First-principles data

PET-MAD-S 1.6 (machine-learned potential) gives monoclinic YWN<sub>3</sub> [No. 6] a bulk modulus K of 118 GPa. PBEsol predicts that trigonal TiTaGaC [No. 164] has a bulk modulus K of 179 GPa. PBEsol predicts that tetragonal MoCuAl [No. 107] has a bulk modulus K of 180 GPa. MACE-MPA-0 (machine-learned potential) gives tetragonal Ba<sub>3</sub>BeN<sub>2</sub>O [No. 123] a bulk modulus K of 65 GPa. EAM (force field) gives tetragonal Mg<sub>5</sub>Pd [No. 123] (remark: doubtful: it relaxed to a cell whose proportions differ from the given one's by over 8%) a bulk modulus K of 44 GPa. PET-MAD-S 1.6 (machine-learned potential) predicts that HfZr3GeSi [C2] has a bulk modulus K of 114 GPa. rev-vdW-DF2 predicts that trigonal P<sub>2</sub>Se<sub>3</sub> [No. 164] has a bulk modulus K of 42 GPa. PET-OMat-S (machine-learned potential) gives hexagonal YCuSi [No. 189] a bulk modulus K of 94 GPa. PBEsol predicts that orthorhombic Ga<sub>4</sub>P<sub>2</sub>AsSb [No. 25] has a bulk modulus K of 71 GPa. PET-MAD-S 1.6 (machine-learned potential) predicts that rhombohedral CaLaNS [No. 160] has a bulk modulus K of 78 GPa. PBEsol gives rhombohedral SnGeSeTe [No. 160] a bulk modulus K of 44 GPa. PET-OMat-S (machine-learned potential) predicts that tetragonal ZnNi<sub>2</sub>Ga [No. 123] has a bulk modulus K of 152 GPa. PBEsol predicts that MgZnSe2 [Pmn21] has a bulk modulus K of 28 GPa. SevenNet-0 (machine-learned potential) predicts that Ag3SeF [R3] has a bulk modulus K of 36 GPa. PBEsol gives orthorhombic Ga<sub>2</sub>In<sub>4</sub>N<sub>3</sub>As<sub>3</sub> [No. 25] a bulk modulus K of 90 GPa. PBEsol predicts that CrPtS2 [R-3m] has a bulk modulus K of 148 GPa. PBEsol gives hexagonal SrPt<sub>2</sub>Al<sub>9</sub> [No. 191] a bulk modulus K of 87 GPa. PBEsol predicts that monoclinic Pt<sub>8</sub>PdAu<sub>3</sub> [No. 12] has a bulk modulus K of 246 GPa. PBEsol predicts that trigonal CsCdYF<sub>6</sub> [No. 149] has a bulk modulus K of 24 GPa. MEAM (force field) predicts that monoclinic Mn<sub>2</sub>Fe [No. 15] has a bulk modulus K of 143 GPa. PET-OMAD-S (machine-learned potential) predicts that monoclinic AlGaS<sub>2</sub>Te [No. 9] has a bulk modulus K of 28 GPa. PBEsol predicts that tetragonal TaNbWMo [No. 99] has a bulk modulus K of 248 GPa. HSE06 predicts that hexagonal LaCu<sub>2</sub>Al<sub>3</sub> [No. 191] has a bulk modulus K of 91 GPa. HSE06 predicts that hexagonal BaTiAs<sub>2</sub> [No. 194] has a bulk modulus K of 68 GPa. PBEsol gives tetragonal Ta<sub>4</sub>NbMo<sub>7</sub> [No. 139] a bulk modulus K of 251 GPa. r2SCAN predicts that tetragonal TiCuAl<sub>2</sub> [No. 123] has a bulk modulus K of 126 GPa. MACE-MPA-0 (machine-learned potential) gives RuAl5 [P-62m] a bulk modulus K of 131 GPa. Stillinger-Weber (force field) gives rhombohedral Cd<sub>4</sub>HgSe<sub>5</sub> [No. 160] a bulk modulus K of 53 GPa. PET-OMat-S (machine-learned potential) gives orthorhombic Ta<sub>3</sub>NbW<sub>2</sub>Ru<sub>2</sub> [No. 25] a bulk modulus K of 241 GPa. PBEsol predicts that cubic TiCrNiAl [No. 216] has a bulk modulus K of 167 GPa. rVV10 gives monoclinic CaOCl [No. 12] a bulk modulus K of 32 GPa. PBEsol predicts that monoclinic Sr<sub>6</sub>Te<sub>2</sub>S<sub>3</sub>Se [No. 5] has a bulk modulus K of 44 GPa.